Q: What does r2SCAN give for Ir1 Sb1 Sr1 [Pnma]?
A: The nearest-neighbour Ir–Sb distance is 2.71 Å and the nearest-neighbour Sr–Ir distance is 3.17 Å.

Q: What does r2SCAN give for Ag5 Ge1 Y6 [Cmmm]?
A: The N_4d(E_F) of Y in states/(eV·Y atom) is 0.84, the N_4d(E_F) of Ag in states/(eV·Ag atom) is 0.056, the N_4s(E_F) of Ge in states/(eV·Ge atom) is 0.011 and the N_4p(E_F) of Ge in states/(eV·Ge atom) is 0.29.

Task: estimate the r2SCAN+rVV10 result for C8H3Cl2FN2 [P21/c].
Answer: number of electrons in occupied 2p states per C atom 2.6, occupied C 2p band center relative to the valence band maximum -5.24 eV, number of electrons in occupied 1s states per H atom 0.7, occupied H 1s band center relative to the valence band maximum -5.83 eV, number of electrons in occupied 2p states per N atom 3.6 and occupied N 2p band center relative to the valence band maximum -3.89 eV

Task: estimate the r2SCAN+rVV10 result for ordered Mg0.5Cd0.5Te0.25Se0.75 [C2].
Answer: C11 69.1 GPa, C12 43.2 GPa, C13 34.4 GPa, C22 59.9 GPa, C23 42.9 GPa and C33 68.5 GPa

Q: What does r2SCAN give for Na2BaCd2Sn2 [R-3m]?
A: The real permittivity ε′ at 633 nm is 7.7 and the imaginary part of the dielectric constant at a wavelength of 633 nm is 16.

Task: estimate the r2SCAN+rVV10 result for Ag1 Se3 Te1 [C2/m].
Answer: C46 1.2 GPa

Q: What does r2SCAN+rVV10 give for Er2 Ge1 I2 [P-3m1]?
A: The I quadrupolar coupling magnitude is 17.3 MHz and the frequency of the uppermost I NQR line is 5.18 MHz.

Task: estimate the r2SCAN result for Mg1 Pt1 Sr2 [Cmcm].
Answer: unscreened plasma energy of the conduction electrons 3.07 eV, minimum unscreened plasma energy over polarizations 2.96 eV, energy of the lowest plasmon mode 8.57 eV, plasmonic quality factor −ε_1/ε_2 at 633 nm 0.73, solar absorptance α_s (opaque) 41 % and T_lum (film thickness 10 nm) 47 %

Task: estimate the HSE06 result for K2ICl [R-3m].
Answer: calculated bandgap 4.90 eV

Task: estimate the r2SCAN+rVV10 shifted to the HSE06 gap result for Rb3LaTb2Se6 [C2/m].
Answer: long-wavelength refractive index 2.25, ε_∞ 5.08, n(589 nm) 2.40, Δn(λ → ∞) 0.112, optical birefringence at 589 nm 0.153 and Abbe number 11

Task: estimate the r2SCAN result for Cu1 Nb5 Ru6 [Immm].
Answer: density of states at the Fermi energy 0.63 per eV per atom

Q: What does r2SCAN give for Ag1 Au1 Ba1 Zn1 [R3m]?
A: The calculated bandgap is 0.00 eV.

Q: What does r2SCAN+rVV10 give for Hg2GeSe4 [I-4]?
A: The m* of holes parallel to the (001) plane is 0.67 m0 and the m*_h,∥c is 0.69 m0.

Task: estimate the r2SCAN result for Ta2AlC MAX phase.
Answer: avg. Im ε_inter for λ from 800 to 2500 nm 20

Q: What does r2SCAN give for Co7 Si1 [Fm-3m]?
A: The calculated bandgap is 0.00 eV.

Q: What does r2SCAN give for Co1 La2 Ni1 [Amm2]?
A: The mean atomic volume is 24.1 A^3/atom.